Calculated properties

1. CuPt-ordered InGaSb2, neutral Sb-on-Ga antisite defect, 28-atom cell, from the pure elements: WC (remark: doubtful: it includes the strain energy of another functional's geometry) formation energy E_f 1.52 eV